DFT results

orthorhombic ZrTiSi2 [Pmn2_1] | DFT-PBEsol | bulk modulus K 153 GPa